Computed values

r²SCAN-D4//rev-vdW-DF2 run on SiBr₄ (solid), molecular crystal, space group Pa-3, 8 formula units per primitive cell (remark: the same calculation in rev-vdW-DF2 missed its lab check on differences between like compounds; melting and decomposition are ignored) finished: log10 of the vapor pressure in Pa at -50 °C = 2.1, log10 of the vapor pressure in Pa at 0 °C = 4.2, log10 of the vapor pressure in Pa at 25 °C = 4.9, log10 of the vapor pressure in Pa at 50 °C = 5.6, temperature at which the vapour pressure of the solid reaches 1 Torr = 224 K
PBE0-D3(BJ)/SMD//B3LYP-D4 run on aqueous-phase oxidation of SiF₃-GeH₃ (a model cluster for SiGe) with H₂O₂ at the Si-Ge bond, 3 more waters included explicitly, 1 mol dm⁻³ etchant, oxidation proceeds stepwise (remark: this method missed its lab check; ωB97M-V's barriers for Ge and SiGe are far above those from measured etch rates) finished: overall free-energy barrier ΔG‡ (25 °C, largest climb from the reactants or any earlier minimum) = 46.5 kJ/mol, log10 of the Eyring rate constant per bond (s⁻¹) at 25 °C and 1 M etchant = 4.7
CCSD(T)//ωB97X-D3(BJ) run on gaseous IrS2, name: iridium disulfide (remark: not checked against measurements; spin-contaminated) finished: anion vertical electron detachment energy (VEDE) = 3.31 eV
PBEsol on rescaled r²SCAN geometries run on cubic elemental rhodium (space group Fm3̄m), free-standing 0.43 nm diameter [100] nanowire, 4 atoms/cell, 300 K, I ∥ wire axis (remark: not checked against measurements) finished: ballistic conductance G with a rigid -0.2 eV shift of the Fermi level = 3.56 G₀, ballistic conductance G with a rigid -0.1 eV shift of the Fermi level = 2.75 G₀, ballistic conductance G with a rigid +0.1 eV shift of the Fermi level = 3.58 G₀, ballistic conductance G with a rigid +0.2 eV shift of the Fermi level = 2.68 G₀
r²SCAN run on amorphous indium gallium zinc oxide (In:Ga:Zn = 1:4:1 in atomic ratio) with interstitial hydrogen (remark: a learned potential made the glass; not checked against measurements; the RPA puts such levels lower in energy; some of its traps are shallow in r2SCAN, and may ionise in a larger cell) finished: SD over samples of the (+1/-1) charge-transition level between the most stable sites of each charge = 0.12 eV
r²SCAN-D4//ωB97X-D3(BJ) run on gaseous B(OH), name: hydroxoboron (remark: not checked against measurements) finished: vertical ionisation energy (VIE) = 9.57 eV, first adiabatic ionization energy = 9.35 eV
r²SCAN+rVV10 run on Ti(NMe2)4 adsorbed on bare MgO(100), coverage 0.71 per nm², intact finished: E_def,surf = 0.68 eV, adsorbate distortion energy = 1.67 eV, adsorbate-slab interaction energy, excluding deformation energies = -3.57 eV, non-local dispersion part of the adsorption energy = -0.86 eV
rev-vdW-DF2//r²SCAN+rVV10 run on bare Cu(111) slab, reaction HfCl4 → HfCl3* + Cl* at a full inhibitor layer of iodoethane (bound by EtI → C2H5* + I*; 2.7 per nm²), less one molecule per cell,, 1.48 nm² supercell (remark: not checked against measurements) finished: saddle-point energy relative to the isolated reactants = -0.71 eV, activation energy from the adsorbed state = 0.24 eV, change in transition-state energy on inhibition, inhibited minus uninhibited, most favourable site on each surface = -0.07 eV, reaction energy with the products still adsorbed, referenced to the separated reactants = -0.78 eV